DFT results

Q: What does r2SCAN ΔSCF on r2SCAN+rVV10 geometries give for a surface Hf atom (bonded to 6 O, and to O of the adsorbate; 3.0 Å below the adsorbate-free surface's top heavy atom) beside intact adsorbed MeOH on am-HfO2 with a surface OH concentration of 6.7 per nm² (surface concentration Γ = 0.84 nm⁻²) (remark: its lab check passed, but had no case like this; one small patch, and a learned potential made the glass; its calibration, in a metal, may not carry over; less sure for a transition metal in a compound)?
A: The Hf 4f7/2 XPS peak position on a binding-energy scale zeroed at the adsorbate-free surface's vacuum level and calibrated with one measured line is 20.93 eV.